DFT results

compound  space group  system  functional  remark  surface energy γ [J/m²]
Ca2BaBr6  P-31m  (11-20) surface plane, 3.7-Å-thick slab  WC  doubtful: it includes the strain energy of another functional's geometry  0.26
VNbO5  P4/nmm  (100) surface plane, 6.8-Å-thick slab  HSE  -  0.52
Fe2Pd7  Fmmm  (010) surface, 11.3 Å film  HSE  doubtful: it includes the strain energy of another functional's geometry  1.35
Nb6CN2  P-31m  (10-10) surface, 9.2 Å film  HSE  doubtful: it includes the strain energy of another functional's geometry  2.86